First-principles data

OH-terminated α-cristobalite SiO2(101) with 4.9 single Si-OH groups per nm², band of the torsion of OH bonded to Ge (mixed with the torsion of OH bonded to Si; the lower in wavenumber of 2 such; one mode per cell) at the reacting site after the step Ge-O-H* + Hf(NMe2)4 → Ge-O-Hf(NMe2)3* + HNMe2 (earlier: GeCl4 binds at O-H and loses Cl as HCl, then H2O replaces the grafted group's Cl with OH, releasing HCl (three times)), 1.6 nm² cell / rev-vdW-DF2 (remark: such values missed their lab check in r2SCAN+rVV10; the product may have lower forms; less sure, as it couples to atoms that were held) / vibrational frequency in the harmonic approximation: 549 cm^-1
product complex of the gas-phase protolysis Rh(MeCp)(chd) + PH3 → Rh(PH2)(chd) + MeCpH, singlet; MeCpH: 1-methylcyclopentadiene, chd: 1,3-cyclohexadiene / ωB97M-V//ωB97X-D3(BJ) (remark: not checked against measurements) / enthalpy relative to the separated reactants at 298 K: 43.6 kJ mol⁻¹